DFT results

crystal  symmetry  method  result
FeTlC3O4N  P213, No. 198  r²SCAN  electron occupation of the 6s subshell per thallium atom 2.0; barycentre of the filled part of the Tl 6s band referenced to the valence band edge E_v -4.12 eV; electron occupation of the 6p subshell per thallium atom 0.6; barycentre of the filled part of the Tl 6p band referenced to the valence band edge E_v -3.29 eV; electron occupation of the 3d subshell per iron atom 6.7; barycentre of the filled part of the Fe 3d band referenced to the valence band edge E_v -1.99 eV
AgSiBO4  I-4, No. 82  r2SCAN with spin–orbit coupling  valence-band spin-splitting energy 66 meV; magnitude of the conduction-band spin splitting 0.00 meV
Cu9Ni2La  I41/amd, No. 141  r²SCAN  reflectance at 450 nm 58 %; reflectance at 550 nm 59 %; reflectance at 633 nm 63 %; reflectance at 650 nm 64 %
Al3AuPd4La2  P-4m2, No. 115  r²SCAN  unscreened Drude plasma frequency ħω_p 4.56 eV; smallest principal Drude plasma energy ħω_p 3.17 eV; first (lowest) plasmon energy 11.46 eV; localized surface plasmon resonance quality factor −ε_1/ε_2 at 633 nm 0.62; absorptance averaged over the solar spectrum in the opaque limit 34 %; visible light transmittance of a 10 nm film 36 %
Sr3OsN3  P63/m  r²SCAN  shortest Os–N bond length 1.85 angstrom; shortest Sr–N bond length 2.69 angstrom
Sc4AuSe3  P2/c, No. 13  r²SCAN  Bader volume averaged over Au sites 32.8 Å^3; Bader volume averaged over Sc sites 11.4 Å^3; Bader volume averaged over Se sites 29.4 Å^3
Rh5NbHf2  Pbam, No. 55  r²SCAN  heat of formation -0.81 eV per atom
Al8CoFe2  C2/m, No. 12  r²SCAN  maximum integrated spin magnetization within an atomic sphere 1.30 μ_B